Computed values

Formula, Space group, Case, Method, Result, expt.
Nb4Ni4Si7, I4/mmm, -, DFT-r2SCAN, incompressibility 211 GPa, -
triclinic ordered ZrGe₀.₁₂₅Si₀.₈₇₅, P1̄, -, DFT-r2SCAN, cell volume per atom 17.8 Å³/atom, -
Sc2TiO5, Cmc21, -, r2SCAN+U+rVV10, incompressibility 177 GPa, -
hexagonal WRu₃ (101̄3), P6₃/mmc, -, DFT-r2SCAN, γ_surf 2.93 J m⁻², -
YIn3S6, P21/m, (10-1) surface, r2SCAN+rVV10, ionisation energy 6.23 eV, -
rhombohedral LiScSeS, R3m, -, DFT-r2SCAN, volumetric mass density 3.51 g/cc; decomposition energy (negative if stable) 7 meV per atom; cohesive energy of the solid 4.69 eV atom⁻¹, -
monoclinic ZnBe₂Se₃, Cc, -, DFT-r2SCAN, largest principal value of the r2SCAN BTE lattice thermal conductivity tensor at 300 K 20.38 W/m·K, -
SiTe, R3m, -, DFT-HSE06, computed band-gap energy 0.12 eV, "SiTe (amorphous): optical gap 1.24 eV (mobility edge to mobility edge transition, pump-probe reflectivity)"
tetragonal magnesium germanium diarsenide, I4̄2d, -, DFT-HSE06, cell volume per atom 24.7 Å³/atom, -
orthorhombic Sr₄Pt₃Ag, Pmm2, -, "Eliashberg theory (on r2SCAN's linear response, with PBEsol's spin-orbit correction)", "Sommerfeld coefficient γ (r2SCAN, SOC-corrected where applicable) 5.74 mJ/(mol K²); anisotropic Migdal–Eliashberg critical temperature Tc (r²SCAN, SOC-corrected where applicable) 0.0 K; electron-phonon coupling strength 0.125; superconducting critical temperature Tc (isotropic Migdal–Eliashberg, r2SCAN, with any spin–orbit coupling correction) 0.0 K; λep⟨(ħω)²⟩ in r²SCAN, including any correction for spin–orbit coupling 14 meV²; logarithmically averaged phonon energy ħω_log 8.9 meV", -
orthorhombic Y₂AlTe, Cmcm, -, r2SCAN+rVV10, cell volume per atom 27.0 Å³/atom, -
YCo4B, P6/mmm, (11-23) surface, DFT-r2SCAN, γ_surf 2.24 J m⁻², -
orthorhombic Y₃GaS₆, Cmc2₁, -, r2SCAN+rVV10, "κ_lat along the a axis at 300 K from the phonon Boltzmann equation in r2SCAN 4.44 W/m·K; lattice thermal cond. κ_latt ∥ b (T = 300 K, r2SCAN, Boltzmann eq.) 3.24 W/m·K; κL,c(300 K) from DFT (r2SCAN) + phonon BTE 4.52 W/m·K; Λ at κ_cum/κL = 0.5 (r2SCAN phonon BTE, 300 K) 61.0 nm; directionally averaged lattice thermal conductivity κl at 300 K for a monoisotopic composition (Peierls–Boltzmann equation, r2SCAN) 4.08 W/m·K; four-phonon scattering rate of heat-carrying phonons normalized to their total rate at 300 K (Boltzmann equation, r2SCAN functional) 4.2 %", -
In7AlAs8, F-43m, -, Boltzmann equation in r2SCAN+rVV10, "lattice thermal conductivity anisotropy ratio κ_max/κ_min at 300 K (BTE, r2SCAN) 1.00; lowest principal lattice thermal conductivity at 300 K from the phonon Boltzmann equation with r2SCAN force constants 15.68 W/m·K; average phonon linewidth-to-frequency ratio at 300 K from the Boltzmann transport equation with r2SCAN 0.82 %; r2SCAN BTE lattice thermal conductivity at 300 K, averaged over x, y and z 15.68 W/m·K", -
triclinic AgFeV₂O₇, P1̄, -, DFT-r2SCAN, "Λ at κ_cum/κL = 0.5 (r2SCAN phonon BTE, 300 K) 2.3 nm; four-phonon scattering rate of heat-carrying phonons normalized to their total rate at 300 K (Boltzmann equation, r2SCAN functional) 24.6 %", -
orthorhombic K₂CuNbSe₄, Fddd, -, DFT-r2SCAN, largest principal value of the r2SCAN BTE lattice thermal conductivity tensor at 300 K 0.85 W/m·K, -